DFT (LDA) predicts that (Ga, F) co-substituted perovskite BaTiO3 (1 Ga on Ti sites and 1 F on O sites per 8 formula units) (single-domain Cm phase, lowest-energy configuration sampled, clamped at its stress-free lattice, 0 K, pseudocubic axes ordered a ≤ b ≤ c) (remark: the same calculation in r2SCAN+rVV10 missed its lab check; a very soft mode makes the permittivity uncertain along one axis; functionals disagree over twofold along one direction; the cell is polar, so this may be a frozen ferroelectric's response) has a lowest principal static permittivity of 34.4, a middle principal static permittivity of 333 and a highest principal static permittivity of 540. ωB97M-V//ωB97X-D3(BJ) predicts that gaseous SiMe(OEt) (name: ethoxo(methyl)silicon) (remark: more diffuse functions might bind the anion more; the ion is at best metastable) has a Si 3p share of the extra electron's orbital in the relaxed anion of 84 %, a O 2p share of the extra electron's orbital in the relaxed anion of 7 %, a share of the extra electron's orbital in the relaxed anion that lies outside the free atoms' occupied shells of 6 % and a root-mean-square radius of the extra electron's orbital in the relaxed anion of 2.3 Å. RPBE on rescaled r²SCAN geometries predicts that a suspended 0.86 nm diameter [111]-oriented nanowire of cubic W (tungsten) in No. 229 (10 atoms per unit cell) has a density of states at the Fermi level of 1.08 states/(eV atom). DFT-PBEsol predicts that rock-salt LaS in Fm-3m (r2SCAN structure) (remark: without dispersion, so weakly bound layers or chains may lie too far apart) has a product ρλ of resistivity and mean free path (constant mean free path) of 11.4 ×10⁻¹⁶ Ω m². ωB97M-V//ωB97X-D3(BJ) gives gaseous SbMe (name: methylantimony) a change in the cation's energy on relaxing from the neutral's geometry of -0.04 eV and a change in the anion's energy on relaxing from the neutral's geometry of -0.03 eV. optB88-vdW//rev-vdW-DF2 predicts that the elementary step CCHCHCCHO* + * → CHCHCCHO* + C* on Ir(111) (remark: the same calculation in rev-vdW-DF2 missed its lab check) has an activation barrier from the adsorbed reactant of 1.13 eV. HSE06 ΔSCF gives a Si atom (bonded to 4 O at 1.61 to 1.62 Å; 3.6 Å from the defect's centre; 3.3 Å into the amorphous SiO2 from the interface) at interstitial C (charge 0; 4.7 Å into the amorphous SiO2 from the interface) in a stack of SiO2/4H-SiC(11-20) interface (remark: atoms' shifts narrowly missed their lab check; one small model of the interface; the frozen core made Si's shifts 12% too large in test molecules) a core-level Si 2p binding-energy shift (relative to the same atom without the defect) of 0.07 eV. DFT-r2SCAN gives one excess Ir atom in hydrogenated a-SiN at 20 at.% H (ensemble mean over amorphous models, lowest-energy site in each) (remark: not checked against measurements; the glass is a bond-switching model) a transition level above valence band (+1/-1) of 1.64 eV. LC-ωPBE-D3(BJ)/SMD//B3LYP-D4 gives Si-N hydrolysis in Si(NHSiH3)3-NH2 (SiN cluster model, aqueous, F⁻-assisted) (3 added explicit waters, c(etchant) = 1 mol/L, along the associative path) (remark: this method missed its lab check; the change with temperature is unreliable; ωB97M-V's Si-N barriers are far below those from measured etch rates) a log10 of the Eyring rate per bond in s⁻¹ (80 °C, 1 mol/L of etchant) of -4.4. RPBE//r²SCAN+rVV10 gives the reaction Hf* + 4 F* + CH4(g) → Hf vacancy + HfF3(CH3)(g) + HF(g) at a top Hf atom (originally bonded to 6 F) on amorphous HfF4 (1.39 nm² cell) (remark: r2SCAN+rVV10 missed its lab check on which materials etch; one site of one small amorphous model) an overall reaction energy per atom removed of 2.91 eV. r²SCAN+rVV10 predicts that bis(ethylcyclopentadienyl)ruthenium adsorbed on a full inhibitor layer of butyl(dimethylamino)dimethylsilane (bound by SiMe2(nBu)(NMe2) + H* → SiC6H15* + C2H7N; 2.1 per nm²) on non-crystalline SiO2 with 4.1 surface OH groups per square nanometer (cell footprint 1.45 nm²) (remark: one patch of a glass that a learned potential made; the slab has a lower form) has a shortest distance from the molecule's Ru to an inhibitor's H of 2.97 Å, a height of the precursor's Ru above the undisturbed layer's top heavy atom of -0.4 Å and a net Bader charge of the adsorbed molecule of 0.02 e. r²SCAN+rVV10 predicts that a freestanding (111)-oriented Hf0.5Zr0.5O2 thin film 5 cation layers thick, cut from the ferroelectric orthorhombic Pca2_1 phase (polar axis c, Hf and Zr in alternate planes, at +3% biaxial strain, with 1 × (OH⁻ added on the positive face and H⁺ added on the negative face) per 48 Å² cell) (remark: not checked against measurements) has a spacing between cation layers 1 and 2 (counted from the polarization's positive face) of 2.866 Å, a spacing between cation layers 2 and 3 (counted from the polarization's positive face) of 2.873 Å, a spacing between cation layers 3 and 4 (counted from the polarization's positive face) of 2.875 Å and a spacing between cation layers 4 and 5 (counted from the polarization's positive face) of 2.861 Å. scalar-relativistic r²SCAN predicts that the Mo–La pair (neutral atoms, isolated) (lowest electronic state found, unrestricted calculation) has an expectation value of S² (0.35 Å apart) of 0.75, an expectation value of S² (0.4 Å apart) of 0.75, an expectation value of S² (0.45 Å apart) of 0.75, an expectation value of S² (0.5 Å apart) of 0.75, an expectation value of S² (0.6 Å apart) of 15.75 and an expectation value of S² (0.7 Å apart) of 3.83. DFT-r2SCAN predicts that an O atom (bonded to 1 Ga and 2 Zn at 1.86 to 1.96 Å) in In-Ga-Zn oxide (amorphous, 1:3:6 metal atomic ratio) (pristine structure from quench run 4) (remark: such values missed their lab check; a learned potential made the glass) has a quadrupole coupling C_Q of ¹⁷O of 4.08 MHz and a field-gradient asymmetry η of 0.16. r²SCAN+rVV10 gives a C atom (in C4HF5; bonded to 2 F and C) of reacted hexafluorobutadiene (split into C4HF5 (with H from the slab, on N) and F (with no bond to the surface)) on AlN(0001), with NH2 on three in four of the top Al atoms and NH3 on the rest (coverage 1.00 per nm²) (remark: the slab has an unscreened polarization field; other products may be lower) a bond length C-F of 1.32 Å, a bond length C-C of 1.32 Å and a height above the adsorbate-free surface's top heavy atom of 3.0 Å. HSE06 on r²SCAN geometries gives an O atom (bonded to 2 In and 2 Zn; 2.58 Å from the defect) at an O vacancy holding two H (charge 0; as two H on metals; the missing O was bonded to 3 In; nearest metals In at 1.9 Å, In at 2.2 Å, In at 2.3 Å, Zn at 2.9 Å and Zn at 3.2 Å) in amorphous In-Ga-Zn oxide (In:Ga:Zn = 4:2:3) (remark: such values missed their lab check; a learned potential made the glass) a quadrupole coupling C_Q of ¹⁷O of 2.07 MHz. ωB97M(2) with measured sublimation enthalpies and rev-vdW-DF2's formation energy of the solid gives the reaction 4 RuCp2(g) + 26 Al(CH3)2Cl(g) → Ru4Al13(s) + 13 Al(CH3)Cl2(g) + 20 C2H2(g) + 39 CH3(g) (remark: the same calculation in ωB97M-V missed its lab check) a reaction enthalpy at 298 K of 103.38 eV. DD-RSH-CAM gives a Si-on-O substitution in rhombohedral yttrium oxyfluoride (remark: the host's gap may be too wide) a transition level above valence band (+5/+2) of 5.40 eV, a transition level below conduction band (+5/+2) of 3.13 eV, a transition level above valence band (-1/-2) of 6.14 eV and a transition level below conduction band (-1/-2) of 2.38 eV. DFT-r2SCAN gives an O atom (bonded to 1 In, 1 Ga and 1 Zn; 2.72 Å from the defect) at interstitial H (charge +1; as a hydroxyl; nearest metals Ga at 2.4 Å, Zn at 2.4 Å, In at 3.1 Å, Ga at 3.3 Å and Ga at 3.3 Å) in low-density amorphous structure of InGaZnO4 at 5.24 grams per cubic centimetre (remark: such values missed their lab check; a learned potential made the glass) a quadrupole coupling C_Q of ¹⁷O of 4.83 MHz and a field-gradient asymmetry η of 0.80. PBE0-D3(BJ)//ωB97X-D3(BJ) predicts that the gas-phase dissociative electron attachment e⁻ + SnMe2(iPr) → SnMe(iPr)⁻ + CH3 (remark: not checked against measurements) has a thermochemical threshold energy at 0 K of 0.84 eV. scalar-relativistic r²SCAN gives the Re–Pb pair (neutral atoms, isolated) (lowest state found, V(r)/(Z_1Z_2e²/4πε_0r)) (remark: not checked against measurements) a screening function (1 Å apart) of 0.00402 and a screening function (1.1 Å apart) of 0.00284. r²SCAN+rVV10 gives (Mg, Ta) co-doped layered hexagonal AlN with 16.7% Mg and 8.33% Ta on the cation sites, layers held flat (in-plane lattice fixed to that of wurtzite (0001) at +2% biaxial strain, one Al36Mg8Ta4N48 special quasirandom structure) a volume per cation site of 19.75 Å³, a c/a ratio of 1.337 and a mean in-plane stress (positive if tensile) of -18.0 GPa. DFT-r2SCAN gives polar orthorhombic (Pca21) HfO2 with Gd on 12.5% of the cation sites, Ce on 6.25% of the cation sites and compensating vacancies on 3.12% of the O sites (stress-free, one quasi-random Hf26Gd4Ce2O62 cell) (remark: the polar phase is strongly distorted) a mean static permittivity (at fixed strain) of 26.2, a static permittivity along the long axis a (at fixed strain) of 21.8, a static permittivity along b (at fixed strain) of 27.4 and a static permittivity along the polar axis c (at fixed strain) of 29.4. r²SCAN+rVV10 predicts that EtSH adsorbed on bare bixbyite In2O3(111) (non-dissociative adsorption, θ = 0.56 nm⁻²) (remark: at best metastable, as a reacted form is lower in r2SCAN+rVV10) has a net Bader charge on the adsorbate of 0.08 e and a vacuum level shift on adsorption of -0.33 eV. B3LYP-D4/C-PCM predicts that the first intermediate in the aqueous cleavage of the Si-N bond of Si(NH2)2(OH)-NHSiH3 (a cluster model of silicon nitride) by HF with acetic acid (3 further explicit waters, etchant at 1 mol/L, its parts already together, associative path; at this point: adduct) has a Si-N distance (bond to the leaving group) of 1.728 Å, a Si-F distance (new bond) of 1.720 Å and an angle between the new bond and the bond to the leaving group of 91 degrees. r²SCAN+rVV10//rev-vdW-DF2 predicts that the reaction PO* → O* + P* on Al-terminated Al3Ti(110) (remark: the same calculation in rev-vdW-DF2 missed its lab check; the saddle is mainly another motion than the bond's breaking) has an activation barrier from the adsorbed reactant of 0.11 eV. ωB97M-V/SMD//B3LYP-D4 predicts that the aqueous oxidation of the Ge-Si bond of GeH(GeH3)(SiH3)-SiH3 (a cluster model of SiGe) by peracetic acid (3 further explicit waters, etchant at 1 mol/L, one-step oxidation) (remark: this method missed its lab check) has a Gibbs energy of the reactant complex relative to the separated reactants (25 °C) of 20.5 kJ/mol, a Gibbs energy of the transition state relative to the separated reactants (Ge-O forms, Si-O forms, Ge-Si breaks, O-O breaks and H transfer, 25 °C) of 110.2 kJ/mol and a Gibbs energy of the product complex relative to the separated reactants (25 °C) of -397.7 kJ/mol. DFT-r2SCAN gives intergranular diffusion of Fe along the Σ9 (221)[1-10] symmetric tilt boundary in fcc Cu (remark: this method missed its lab check) an energy of the substitutional Fe above the most stable state of Fe there of 0.00 eV, an energy of the pair of substitutional Fe and a vacancy on Cu sites above the most stable state of Fe there of 0.54 eV and an energy of the Fe interstitial or interstitialcy above the most stable state of Fe there of 0.95 eV. DFT-r2SCAN gives a freestanding 0.62-nm-thick (111)-oriented thin film of cubic NiSi2 (nickel disilicide) in No. 225 (atomic layers: 6, termination: Si on Ni (both surfaces), as-cut outer layer spacing: 0.78 Å, adsorbate: H (ordered, top surface), coverage: 8 atoms/nm²) (remark: magnetic here, unlike the bulk, perhaps spuriously) a relaxed interlayer spacing (layers 1 and 2 from the top) of 0.843 Å, a relaxed interlayer spacing (layers 2 and 3 from the top) of 0.508 Å and a relaxed interlayer spacing (layers 3 and 4 from the top) of 1.768 Å. B2GP-PLYP-D3(BJ)//ωB97X-D3(BJ) predicts that the gas-phase dissociative ionization e⁻ + TeCl(OiPr) → Te(OiPr)⁺ + Cl + 2 e⁻ (remark: not checked against measurements) has a thermochemical threshold energy at 0 K of 10.63 eV. r²SCAN+rVV10//rev-vdW-DF2 gives the reaction iPr-dad* → 2 CH3CH(CH3)NCH* on Ni(111) (iPr-dad: 1,4-diisopropyl-1,4-diazabutadiene) (remark: not checked against measurements) a reaction energy (each species adsorbed separately) of 0.08 eV. LC-ωPBE-D3(BJ)/SMD//B3LYP-D4 gives the Si–N bond-breaking reaction of Si(NH2)3-NHSiH3 (a cluster representing silicon nitride) with F⁻ and NH4⁺ in water (extra explicit H2O: 3, etchant: 1 mol/L, preassociated, mechanism: associative) (remark: this method missed its lab check) a Gibbs energy of the reactant complex relative to the separated reactants (25 °C) of 24.4 kJ/mol, a Gibbs energy of the first transition state relative to the separated reactants (Si-F forms, 25 °C) of 58.7 kJ/mol, a Gibbs energy of the first intermediate relative to the separated reactants (adduct, 25 °C) of 42.0 kJ/mol, a Gibbs energy of the second transition state relative to the separated reactants (H transfer, 25 °C) of 46.8 kJ/mol, a Gibbs energy of the second intermediate relative to the separated reactants (adduct, 25 °C) of 25.2 kJ/mol and a Gibbs energy of the product complex relative to the separated reactants (25 °C) of -38.9 kJ/mol.